When spinel ZnCr$_{2}$Se$_{4}$ is calculated with r2SCAN, the electron effective mass is 0.27 m₀.
We ran r²SCAN+rVV10 on KCu$_{2}$InCl$_{6}$ (space group R$\bar{3}$) and found that its electron effective mass is 0.58 m₀.
When Sr$_{2}$YInTe$_{5}$ (space group Cmc2$_{1}$) is calculated with r²SCAN+rVV10, the electron effective mass is 0.33 m₀.
When GaCl2F (space group Pnna) is calculated with r²SCAN+rVV10, the electron effective mass is 0.58 m₀.
When Cs2LiAsS4 (space group Fddd) is calculated with r²SCAN+rVV10, the electron effective mass is 1.10 m₀.
We ran r2SCAN on BiIn2TaO8 (space group Cmmm) and found that its electron effective mass is 0.32 m₀.
When CsPuGeS$_{3}$ (space group P2$_{1}$/m) is calculated with r²SCAN+rVV10, the electron effective mass is 0.56 m₀.
We ran r²SCAN+rVV10 on NaLiNpSe$_{3}$ (space group P2$_{1}$/m) and found that its electron effective mass is 12.00 m₀.
When ordered VI$_{0.5}$Br$_{1.5}$ (space group C2/m) is calculated with r²SCAN+U+rVV10, the electron effective mass is 2.40 m₀.
We ran r²SCAN+rVV10 on K2SnAsH (space group P21/m) and found that its electron effective mass is 0.22 m₀.
We ran r2SCAN on BaZrV2O8 (space group C2/m) and found that its electron effective mass is 1.20 m₀.
When Na2Ag2USe4 (space group C2/m) is calculated with r2SCAN, the electron effective mass is 2.90 m₀.
When C$_{5}$H$_{6}$N$_{6}$ (space group P2/c) is calculated with r²SCAN+rVV10, the electron effective mass is 7.00 m₀.
When NaHf$_{2}$N$_{3}$ (space group Cmcm) is calculated with r2SCAN, the electron effective mass is 0.32 m₀.
We ran r²SCAN+U+rVV10 on MgNiCo5O12 (space group P1) and found that its electron effective mass is 16.00 m₀.
We ran r2SCAN on Ba$_{3}$Ga(BO$_{3}$)$_{3}$ (space group R$\bar{3}$) and found that its electron effective mass is 0.78 m₀.
When SmBi$_{3}$S$_{6}$ (space group P2$_{1}$/m) is calculated with r²SCAN+rVV10, the electron effective mass is 0.88 m₀.
When K$_{2}$LiAsO$_{4}$ (space group C2/m) is calculated with r2SCAN, the electron effective mass is 0.52 m₀.
When RbCdAuS$_{2}$ (space group Pcca) is calculated with r²SCAN+rVV10, the electron effective mass is 0.42 m₀.
We ran r²SCAN+rVV10 on Sr$_{3}$Se$_{2}$I$_{2}$ (space group C2/m) and found that its electron effective mass is 0.53 m₀.
When Ba$_{2}$Cu$_{2}$PtO$_{6}$ (space group R$\bar{3}$m) is calculated with r2SCAN, the electron effective mass is 3.60 m₀.
We ran r²SCAN+U on La$_{7}$Mo$_{7}$O$_{30}$ (space group R$\bar{3}$) and found that its electron effective mass is 2.10 m₀.
When Hg$_{2}$SIBr (space group C2/m) is calculated with r²SCAN+rVV10, the electron effective mass is 0.26 m₀.
We ran r2SCAN on Ba3Sr(C2O4)4 (space group P1) and found that its electron effective mass is 4.50 m₀.
When K$_{2}$PdCl$_{4}$F$_{2}$ (space group I4/mmm) is calculated with r2SCAN, the electron effective mass is 0.92 m₀.
When RaAl$_{2}$S$_{4}$ (space group Cccm) is calculated with r²SCAN+rVV10, the electron effective mass is 0.68 m₀.
We ran r2SCAN on CsKHgF$_{6}$ (space group P3m1) and found that its electron effective mass is 12.00 m₀.
We ran r2SCAN on ScVO$_{4}$ (space group Cmcm) and found that its electron effective mass is 1.20 m₀.
When C10H5BrO3 (space group P-1) is calculated with r²SCAN+rVV10, the electron effective mass is 4.40 m₀.
When CeSc$_{2}$I$_{6}$ (space group C2/m) is calculated with r²SCAN+rVV10, the electron effective mass is 2.00 m₀.
We ran r2SCAN on Sr$_{3}$VO$_{6}$ (space group Cmc2$_{1}$) and found that its electron effective mass is 7.10 m₀.
We ran r²SCAN+rVV10 on RbAgOsBr$_{6}$ (space group C2) and found that its electron effective mass is 44.00 m₀.